With RPBE, we obtain for substitutional hafnium on the zirconium site (site 3 of 3) in ordered Zr0.5Ti0.5N (P2/m, monoclinic) (x_Hf = 25%) a mean density of states in a window of roughly ±0.4 eV centred on EF of 0.379 states/eV per atom.

Calculations on Hf4AgZnAl4Ga2 (P-1, triclinic) with GGA-PBE yield a mean atomic volume of 17.3 Å³/atom.

Calculations on Li2HCl (R-3m) with GGA-PBEsol yield a hole effective mass (harmonic mean over directions) of 0.739 m_e, a G_VRH of 21.34 GPa, a VRH-averaged elastic modulus E of 52.66 GPa, an elastic stiffness constant C11 of 68.19 GPa and an elastic stiffness constant C12 of 25.37 GPa.

Calculations on ordered Sn0.5Ge0.5S0.5Te0.5 (R3m, rhombohedral) with LAK yield a computed width of the largest electronic gap close to EF of 0.686 eV and a computed HOMO-LUMO gap of 0.686 eV.

Calculations on a sheet of FeGa2S4 (P-3m1) (1 layer) with rev-vdW-DF2 yield a total magnetic moment per atom of 0.54 μB/atom.

Calculations on the (001) surface plane of cubic KBH4 (F-43m, cubic) (10.0 Å slab) with LDA yield a conduction band minimum below the vacuum level of 1.26 eV.

Calculations on the (001) surface plane of Mo (Im-3m, cubic) (7.9 Å slab) with PW91 yield a mean density of states in a window of roughly ±0.2 eV centred on EF of 1.395 states/eV per atom.

With GGA-PBEsol, we obtain for a neutral germanium-on-silicon antisite defect (site 2 of 10) in Ge2Si5 (Cm, monoclinic) (42-site supercell) a mean outward displacement of first-shell atoms from the defect site of 0.040 Å and a largest host-atom relaxation distance of 0.041 Å.

With r²SCAN, we obtain for NbWAl6 (I4/mmm, tetragonal) an a of 7.642 Å and a lattice constant c of 16.79 Å.

With SCAN, we obtain for the (010) surface plane of B3SbAs2 (Imm2, orthorhombic) (5.2 Å slab) a vacuum work function of 5.22 eV.

With GGA-PBE, we obtain for the (10-10) surface plane of TiVC2 (R-3m, rhombohedral) (3.5 Å slab) a surface energy γ of 2.82 J m⁻².

With LDA, we obtain for PbSO3 (P21/m, monoclinic) (remark: doubtful: it includes the strain energy of another functional's geometry) a formation energy of -1.65 eV/atom. When PbSO3 (phase not stated) is measured, the formation enthalpy is -669.9 kJ/mol (298 K).

With LDA, we obtain for a sheet of BAs (Fmm2, orthorhombic) (2 monolayers) (remark: doubtful: the cell's symmetry or starting geometry may have kept it from a lower structure) a computed VBM–CBM gap of 0.47 eV. Experiment gives bulk BAs (zincblende, F-43m) a band gap of 1.82 eV.

Calculations on a neutral interstitial oxygen atom in Cd3S2Te (P3m1, trigonal) (biaxially strained by -3% in the (0001) plane (ordered-cell indices), supercell of 24 atoms, chemical potentials of the pure elements) with GGA-PBE (remark: doubtful: it includes the strain energy of another functional's geometry) yield a formation enthalpy of 1.32 eV.

With HSE06@PBE, we obtain for a sheet of MoSSe (P-3m1) (5 layers) (remark: doubtful) a VBM depth below vacuum of 5.49 eV.

With revTPSS, we obtain for ordered Li2CdSi0.5Ge0.5O4 (C2, monoclinic) an average electron effective mass of 0.43 m_e.